DFT results

When Al4As5In4P3 in #8 is calculated with GGA-PBEsol, the longitudinal acoustic velocity (polycrystalline average) is 5.074 km/s, the polycrystalline shear wave velocity is 2.780 km/s and the θD from the mean sound velocity is 318.7 K.

We ran r²SCAN on As4GeMg2Si in #82 and found that its longitudinal acoustic velocity (polycrystalline average) is 5.183 km/s, its polycrystalline shear wave velocity is 2.824 km/s and its θD from the mean sound velocity is 325.2 K.

When MoNb2V in #225 is calculated with SevenNet-0 (machine-learned potential), the longitudinal acoustic velocity (polycrystalline average) is 5.373 km/s, the polycrystalline shear wave velocity is 1.869 km/s and the θD from the mean sound velocity is 248.5 K.

We ran GGA-PBEsol on Al4AsPSb2 in #38 and found that its longitudinal acoustic velocity (polycrystalline average) is 5.412 km/s, its polycrystalline shear wave velocity is 3.026 km/s and its θD from the mean sound velocity is 342.2 K.

When half-Heusler BiRhTi is calculated with PET-OMAD-S (machine-learned potential), the longitudinal acoustic velocity (polycrystalline average) is 4.388 km/s, the polycrystalline shear wave velocity is 2.131 km/s and the θD from the mean sound velocity is 263.8 K.

When Al9NbTi2 in #69 is calculated with HSEsol, the longitudinal acoustic velocity (polycrystalline average) is 8.373 km/s, the polycrystalline shear wave velocity is 5.295 km/s and the θD from the mean sound velocity is 696.5 K.

We ran GGA-PBEsol on FeRhZr2 in #123 and found that its longitudinal acoustic velocity (polycrystalline average) is 5.193 km/s, its polycrystalline shear wave velocity is 2.349 km/s and its θD from the mean sound velocity is 310.7 K.

When Ba2O6PbPt2Sr in #8 is calculated with GGA-PBEsol, the longitudinal acoustic velocity (polycrystalline average) is 4.271 km/s, the polycrystalline shear wave velocity is 2.235 km/s and the θD from the mean sound velocity is 294.0 K.